Simulation summary

With DFT (PBEsol), we obtain for Zn_6 on clean Ta-terminated θ-TaN(0001) (minimum-energy surface-parallel geometry) a min. d(Zn–Zn), intracluster of 2.52 Å, a d_min to surface Ta of 2.52 Å, a Σq_Bader over the cluster atoms of -1.22 e, a net Hirshfeld spin moment of the cluster of 0.0 μ_B and a cluster–support adhesion energy, E_adh (gas-phase cluster fixed in the adsorbed geometry as reference, positive for binding) of 11.33 eV.
With r²SCAN+rVV10, we obtain for an adsorbed Zn5 cluster on the basal plane of monolayer 1T-PtSe2 (lowest-energy 3D or upright configuration) a min. d(Zn–Zn), intracluster of 2.50 Å, a d_min to surface Se of 2.65 Å, a Σq_Bader over the cluster atoms of 1.22 e, a net Hirshfeld spin moment of the cluster of 0.0 μ_B and a cluster–support adhesion energy, E_adh (gas-phase cluster fixed in the adsorbed geometry as reference, positive for binding) of 2.28 eV.
With r²SCAN+rVV10, we obtain for Ir(111)-supported Zn2 cluster (lowest-energy 3D or upright configuration) a min. d(Zn–Zn), intracluster of 2.43 Å, a d_min to surface Ir of 2.52 Å, a Σq_Bader over the cluster atoms of 0.59 e, a net Hirshfeld spin moment of the cluster of 0.0 μ_B and a cluster–support adhesion energy, E_adh (gas-phase cluster fixed in the adsorbed geometry as reference, positive for binding) of 2.96 eV.